{"compound": "hexagonal NbPdAl", "space_group": "P6_3/mmc, No. 194", "method": "mBEEF", "formation energy [eV per atom]": -0.60}
{"compound": "orthorhombic NiSc", "space_group": "Cmcm, No. 63", "method": "r2SCAN", "lowest optical phonon at the zone centre (negative if imaginary) [cm⁻¹]": 145.8}